Task: estimate the r²SCAN+D3(BJ)+SOC result for Sc_Lu in LuPdSn (P31m) (1 in 9) (remark: doubtful: it includes the strain energy of another functional's geometry).
Answer: energy of substitution 0.16 eV

Task: estimate the r²SCAN+D3(BJ) result for SrCa2Te3 (001) (Immm) (20.4 Å film).
Answer: surface formation energy 0.85 J/m2

Task: estimate the DFT-PBEsol result for Ge_Al (site 3 of 5) in InAl5Sb6 (Pm) (1 in 10).
Answer: calculated E_gap (HOMO-LUMO) 0.000 eV

Task: estimate the BEEF-vdW result for the (001) surface of PbO2 (Pnma) (8.5 Å film) (remark: doubtful: the cells may differ in a second way, such as a distortion that only some of them made, so their differences needn't come from the stated change).
Answer: calculated smallest valence-to-conduction band gap at the same k-point 0.613 eV

Q: What does OFR2 give for CuSn2S4 (I41/amd)?
A: The DOS near E_F (about ±0.4 eV) is 0.382 states/eV per atom.

Q: What does BEEF-vdW give for neutral V_Ga (next to 2 As and 2 Sb) in Ga6PAs2Sb3 (Cm) (36-atom cell, from the pure elements) (remark: doubtful: it includes the strain energy of another functional's geometry)?
A: The formation energy E_f is 1.67 eV.

Task: estimate the DFT-PBEsol result for neutral Te_Sb in AuSbTe2 (Cmmm) (32-atom cell, from the pure elements).
Answer: formation energy E_f -0.04 eV

Q: What does DFT-PBEsol give for BaCu2P2 (101) (I4/mmm) (11.3 Å film)?
A: The surface formation energy is 0.86 J/m2.